Simulation summary

According to PET-OMat-S (machine-learned potential), the (010) surface of Rh3CuZn2 (Cmmm) (6.3 Å film) has a surface energy of 1.7 J/m2.
At the RPA@r2SCAN level, rhombohedral W₃P₂N (R32) (remark: doubtful: it includes the strain energy of another functional's geometry) shows an energy of mixing from WN and WP in the P-6m2 structure of 239.6 meV/atom.
According to HSEsol, tetragonal MgSc₂InN (P4/mmm) has a density of states within about 0.4 eV of the Fermi level of 0.127 states/eV per atom.
At the r2SCAN-L level, tetragonal SrRuAgP (P4/nmm) shows a density of states within about 0.4 eV of the Fermi level of 0.400 states/eV per atom.
According to DFT (LDA), a (10-10) slab of WRu₅ (about 8 Å thick ({11-20} on the underlying hexagonal axes), with Ir for the outermost Ru) has a density of states within about 0.2 eV of the Fermi level of 1.089 states/eV per atom.
According to DFT (LDA), the Va_Ir⁰ defect in tetragonal IrPdZnSn (I-4m2) (32-atom cell) has a density of states within about 0.4 eV of the Fermi level of 0.403 states/eV per atom.
According to DFT-PBEsol, a neutral Cu-on-Te antisite (next to 3 Cu and 1 W) in Cu6NbWTe8 (P-4m2) (32-atom cell, from the pure elements) has a formation energy of 2.7 eV.
At the DFT (r2SCAN) level, the (100) surface of D023 MgAg3 (I4/mmm) (10.2 Å film) shows a surface energy of 1.0 J/m2.
At the r2SCAN+SOC level, the (0001) face of trigonal Ir₂Rh (P-3m1) (6.6 Å film) shows a density of states within about 0.2 eV of the Fermi level of 1.435 states/eV per atom.
According to hybrid DFT (HSE06), the Cd_Pd defect in CdI2-type PdTe₂ (11.1% Cd) has a density of states within about 0.4 eV of the Fermi level of 0.419 states/eV per atom.
At the SevenNet-l3i5 (machine-learned potential) level, triclinic Ir₃Pt₂Pd (P-1) shows a volume of 15 Å³/atom.
According to SG4, the Ga_In⁰ defect (site 1 of 4) in triclinic In₄GaBAs₆ (P1) (36-atom cell, from the pure elements) (remark: doubtful: it includes the strain energy of another functional's geometry) has a formation energy of -0.4 eV.
According to r2SCAN+D3(BJ)-ATM, the Va_Rb⁰ defect (16-fold site) in monoclinic Rb₄Au₂O (C2/m) (35-atom cell) has a net spin moment of the cell of 1 μB and a largest spin moment on one atom of 0.098 μB.
According to DFT-PBEsol, the (110) face of orthorhombic Cr₃GaC (Cmcm) (5.4 Å film) (remark: doubtful) has a magnetic moment of 0.1 μB/atom.
According to hybrid DFT (HSE06), the Va_Pt⁰ defect in cubic Co₂PtTe₄ (Fd-3m) (28-atom cell, from the pure elements) (remark: doubtful: it includes the strain energy of another functional's geometry) has a formation energy of 0.7 eV.
According to hybrid DFT (HSE06), the Va_Zr⁰ defect (site 3 of 4) in monoclinic Hf₃Zr₄TiN₈ (Cm) (48-atom cell) has a density of states within about 0.4 eV of the Fermi level of 0.259 states/eV per atom.
According to HSE12, the (010) face of orthorhombic CsK₂Cl₃ (Immm) (13.1 Å film) has a theoretical band gap of 6.4 eV.
At the vdW-DF level, the (10-10) face of hexagonal Y₃Ag₃Si₂Ge (P-62m) (12.1 Å film) shows a work function of 2.5 eV.
According to hybrid DFT (HSE06), the (100) face of tetragonal MnCo₄Ni₄ (I4/mmm) (11.1 Å film) has a density of states within about 0.2 eV of the Fermi level of 0.227 states/eV per atom, a spin polarisation near the Fermi level of -1.69 % and a largest spin moment on one atom of 3.834 μB.
At the PBEsol+D3(BJ) level, the Va_Ga⁰ defect (site 1 of 2) in monoclinic In₄Ga₃AlP₈ (Cm) (32-atom cell, from the pure elements) (remark: doubtful: it includes the strain energy of another functional's geometry) shows a formation energy of 4.4 eV.
At the DFT (LDA) level, a neutral Ta vacancy in TaPt2SSe5 (Cm) (36-atom cell, from the pure elements) (remark: doubtful: it includes the strain energy of another functional's geometry) shows a formation energy of 2.4 eV.
At the DFT (r2SCAN) level, the N_O defect (next to 2 Sb and 1 Sc) in monoclinic ScSbO₄ (C2/c) (1 in 16) shows a net spin moment of the cell of 1 μB and a largest spin moment on one atom of 0.708 μB.
At the hybrid DFT (HSE06) level, the (100) face of tetragonal HfRhPtIn (I-4m2) (8.4 Å film) (remark: doubtful: it includes the strain energy of another functional's geometry) shows a surface energy of 1.8 J/m2.
At the DFT (r2SCAN) level, TaMoC2 (P3) shows a density of states within about 0.4 eV of the Fermi level of 0.296 states/eV per atom.
At the r2SCAN+rVV10 level, the (110) face of orthorhombic Sr₂GeN₂ (Cmce) (9.7 Å film) shows an electron affinity of 2.1 eV.
According to hybrid DFT (HSE06), the (001) face of tetragonal Mg₂ZnO₃ (P4/nmm) (12.7 Å film) has a mean distance to the nearest neighbour of 2.100 Å, a distance between the film's outermost nuclei of 10.56 Å and a shortest distance between two atoms of 2.086 Å.
At the DFT-PBEsol level, the Va_W⁰ defect (site 2 of 2) in trigonal VW₂TaS₈ (P3m1) (36-atom cell, from the pure elements) (remark: doubtful: it includes the strain energy of another functional's geometry) shows a formation energy of 5.9 eV.
According to DFT (r2SCAN), the In_Ge defect in rhombohedral Mg₃ZnGe₂O₈ (R-3m) (1 in 4) has a net spin moment of the cell of 0.999 μB and a largest spin moment on one atom of 0.191 μB.
At the hybrid DFT (HSE06) level, Fe substituting for Rh in ScRh2Ni (P4/mmm) (1 in 16) (remark: doubtful: it includes the strain energy of another functional's geometry) shows a substitution energy of -2.1 eV.
According to r2SCAN0, InAlGaBP4 (Pm) has a theoretical band gap of 2.0 eV.
According to optB88-vdW, a neutral La vacancy (next to 2 Pd and 1 Pt) in La8PtPd5 (I-4) (28-atom cell) has a density of states within about 0.4 eV of the Fermi level of 0.907 states/eV per atom.
According to HSE12, the Sb_Ge⁰ defect in trigonal GaGeSb (P-3m1) (24-atom cell) has a density of states within about 0.4 eV of the Fermi level of 0.142 states/eV per atom.